First-principles data

Co (space group Fm-3m), free-standing [110] NW (diameter 0.46 nm), 4-atom repeat unit, axial transport at 300 K by RPBE on rescaled PBEsol geometries (remark: not checked against measurements) -> ballistic electrical conductance for a chemical potential shift of -0.2 eV 3.30 G₀, ballistic electrical conductance for a chemical potential shift of -0.1 eV 3.63 G₀, ballistic electrical conductance for a chemical potential shift of +0.1 eV 4.02 G₀, ballistic electrical conductance for a chemical potential shift of +0.2 eV 3.14 G₀
amorphous Si3N4 with 4.3 NH2 and 4.3 NH per nm², reaction C4H11N* → C4H8 + H2N* + H* at a full inhibitor layer of butylamine (bound by BuNH2 → C4H11N*; 1.7 per nm²), 1.16 nm² cell by HSE06-D3(BJ)//r2SCAN+rVV10 (remark: r2SCAN+rVV10 missed its lab check on layers' densities and losses; its edge-sharing tetrahedra may be unusually reactive; one patch of a glass that a learned potential made; other bonds change too; the initial surface has a lower form; the slab has a lower form) -> energy barrier 1.28 eV, E_rxn, adsorbed final state -0.51 eV, reaction energy after desorption of the gaseous product 0.03 eV
bimolecular surface reaction of MoF5 and AlH2 adsorbates to MoF4 and AlH2F adsorbates on the (110) face of molybdenum by harmonic transition-state theory on RPBE//rev-vdW-DF2 -> common logarithm of the rate constant of the forward reaction in s⁻¹ per site, at 200 °C and unit coverages 3.6, common logarithm of the rate constant of the forward reaction in s⁻¹ per site, at 300 °C and unit coverages 4.9, common logarithm of the rate constant of the forward reaction in s⁻¹ per site, at 400 °C and unit coverages 5.9, base-10 logarithm of the per-site reverse rate constant in s⁻¹ at 300 °C and unit coverages -7.1
(101)-oriented α-cristobalite SiO2 with a single-silanol surface concentration of 4.9 × 10¹⁴ cm⁻², surface O atom (bonded to 2 Si, and to Mg of the adsorbate; 1.7 Å below the adsorbate-free surface's top heavy atom) beside the adsorbed product of the step O-Mg(C5H5)* + H2O → O-Mg(OH)* + CpH (earlier: MgCp2 binds at O-H and loses Cp as CpH), θ = 0.61 nm⁻² by HSE06 ΔSCF on r2SCAN+rVV10 geometries (remark: its lab check passed, but had no case like this; the product may have lower forms) -> O 1s BE (vs. E_vac of the adsorbate-free surface, one-point calibration to experiment) 538.78 eV, O 1s binding energy shift relative to the substrate peak 0.83 eV